DFT results

When Co$_{2}$Ru$_{2}$Ni$_{3}$ (R3m, rhombohedral) is calculated with SevenNet-l3i5 (machine-learned potential), the lowest q = 0 optical phonon frequency ν$_{opt}$ (minus sign if imaginary) is 44.20 cm⁻¹.